## Ag5ZrMg4 (space group #123)
PBEsol results
spectral reflectance at 589 nm: 70.22 %
n at 589 nm: 1.743
imaginary refractive index (589 nm): 3.986
n at 193 nm: 0.825
imaginary refractive index (193 nm): 1.400

## GaZr3 (space group #221)
AM05+SOC results
average DOS within approximately ±0.2 eV of the Fermi level: 0.728 states/eV per atom